crystal, symmetry, system, functional, result
indium monoselenide, I4/mmm, -, LAK, density of states within about 0.2 eV of the Fermi level 0.129 states/eV per atom
PtAg8, I4/mmm, -, r²SCAN, density of states within about 0.2 eV of the Fermi level 0.247 states/eV per atom
titanium aluminide, P4/mmm, on the lattice of MnAl, PBEsol, density of states within about 0.2 eV of the Fermi level 0.861 states/eV per atom; mean Fermi velocity 3.303 10⁵ m/s
YGa2Ge2, P-3m1, on the lattice of YAl2Ge2, vdW-DF2, density of states within about 0.2 eV of the Fermi level 0.363 states/eV per atom
LaSc2Ga2, I4/mmm, -, r²SCAN, density of states within about 0.2 eV of the Fermi level 0.701 states/eV per atom
Ba2AlSi3, Imm2, -, HISS, density of states within about 0.2 eV of the Fermi level 0.412 states/eV per atom
TiNiCuAl, F-43m, -, MS2, density of states within about 0.2 eV of the Fermi level 0.494 states/eV per atom; mean Fermi velocity 3.368 10⁵ m/s
HfAu5Al4, P4/mmm, on the lattice of HfIr5Al4, vdW-DF2, density of states within about 0.2 eV of the Fermi level 0.383 states/eV per atom